Computed values

Q: What does r²SCAN give for orthorhombic TiW (space group Pmmn)?
A: The energy width ΔE of the hyperbolic window is 0.00 eV and the average interband contribution to Im(ε) in the 800–2500 nm range is 45.

Q: What does GW (G0W0@r2SCAN) give for trigonal thallium tungstate (Tl2WO4) (space group P-3m1)?
A: The calculated minimum direct energy gap is 5.26 eV, the quasiparticle residue at the top of the valence band is 0.78, the Z(CBM) is 0.83, the calculated band-gap energy (incl. SOC) is 4.83 eV and the calculated Eg^dir (with SOC) is 5.05 eV.

Task: estimate the r2SCAN+rVV10 result for rhombohedral Cl20Cs3MnZr7 (space group R-3c).
Answer: Bader volume averaged over Cs sites 36.5 Å³, Bader volume averaged over Mn sites 20.4 Å³, Bader volume averaged over Zr sites 13.7 Å³ and Bader volume averaged over Cl sites 30.1 Å³

Q: What does r2SCAN+U shifted to the HSE06 gap give for rhombohedral CsMnN3O6 (space group R3)?
A: The threshold energy for direct absorption of 1 per micrometer is 4.14 eV, the calculated optical absorption onset relative to Eg is 0.08 eV, the threshold energy for direct absorption of 10 per micrometer is 4.25 eV, the α at 589 nm (direct transitions only) is 0.00 per μm and the limiting efficiency of a 0.5-micrometre-thick solar cell based on the direct absorption spectrum is 0.0 %.

Q: What does r2SCAN+rVV10 give for triclinic C23H29O4P (space group P1)?
A: The elastic stiffness constant C11 is 18.0 GPa, the elastic stiffness constant C12 is 7.9 GPa, the elastic stiffness constant C13 is 6.6 GPa, the elastic stiffness constant C22 is 16.6 GPa, the elastic stiffness constant C23 is 7.1 GPa and the elastic stiffness constant C33 is 17.0 GPa.

Q: What does r²SCAN give for La21Cr8C12Sb7 (space group Fm-3m)?
A: The N(EF) including spin-orbit coupling is 0.63 per eV per atom.

Q: What does r²SCAN give for the 193Ir Mössbauer parameters of cubic CuIrSnZr (space group F-43m)?
A: The chemical isomer shift of Ir relative to iridium metal is 0.38 mm/s and the Ir quadrupole splitting is 0.00 mm/s.

Task: estimate the r2SCAN shifted to the HSE06 gap result for hexagonal F6Hg4O (space group P6_3mc).
Answer: refractive index n (λ → ∞) 1.96, high-frequency dielectric constant 3.84, 589 nm refractive index 2.05, double refraction at long wavelengths 0.035, optical birefringence at 589 nm 0.011 and threshold energy for direct absorption of 1 per micrometer 1.81 eV

Measurements on BeTe (zinc blende, F-43m) find a band gap of 2.8 eV (300 K, indirect, optical reflection).
Task: estimate the HSE06 result for rhombohedral beryllium telluride (BeTe) (space group R-3m).
Answer: calculated bandgap energy 2.54 eV

Q: What does r²SCAN give for tetragonal GaNi6Si (space group P4/mmm)?
A: The shear modulus G is 109 GPa, the elastic modulus is 280 GPa, the Poisson's ratio is 0.29, the density is 8.70 g/cm3, the modulus of hydrostatic compression is 220 GPa and the A^U is 0.42.

Q: What does r2SCAN+U shifted to the HSE06 gap give for monoclinic Ba2CoInO5 (space group P2_1)?
A: The refractive index at 589 nm at 4° to the c axis is 2.06, the refractive index nb at 589 nm is 2.06 and the refractive index (589 nm, nearly ⊥ bc plane) is 2.11.

Task: estimate the r²SCAN result for tetragonal FeNi14W (space group P4/mmm).
Answer: magnetization 0.71 T and DOS spin polarization at EF -76 %